DFT results

Q: What does a learned potential, on a structure that the potential relaxed and DFT didn't give for Li4Tc6Pd2H3 (space group P-3m1)?
A: The volume of the MLFF-optimized structure without DFT optimization is 11.53 Å3/atom, the MLFF formation energy E_form of the MLFF-optimised structure without DFT re-optimisation is -0.218 eV/atom and the MLIP energy above competing phases (MLIP-relaxed structure, no DFT relaxation) is 48 meV per atom.

Q: What does a learned potential, on a structure that the potential relaxed and DFT didn't give for MnBe2B2 (space group P-3m1)?
A: The volume of the MLFF-optimized structure without DFT optimization is 8.40 Å3/atom, the MLFF formation energy E_form of the MLFF-optimised structure without DFT re-optimisation is 0.097 eV/atom and the MLIP energy above competing phases (MLIP-relaxed structure, no DFT relaxation) is 349 meV per atom.

Task: estimate the a learned potential, on a structure that the potential relaxed and DFT didn't result for Ag4ZnTeO6 (space group P312).
Answer: volume of the MLFF-optimized structure without DFT optimization 13.97 Å3/atom, MLFF formation energy E_form of the MLFF-optimised structure without DFT re-optimisation -0.728 eV/atom and MLIP energy above competing phases (MLIP-relaxed structure, no DFT relaxation) 58 meV per atom

Task: estimate the a learned potential, on a structure that the potential relaxed and DFT didn't result for PtCd2Zn (space group Fm-3m).
Answer: volume of the MLFF-optimized structure without DFT optimization 16.91 Å3/atom, MLFF formation energy E_form of the MLFF-optimised structure without DFT re-optimisation -0.192 eV/atom and MLIP energy above competing phases (MLIP-relaxed structure, no DFT relaxation) 150 meV per atom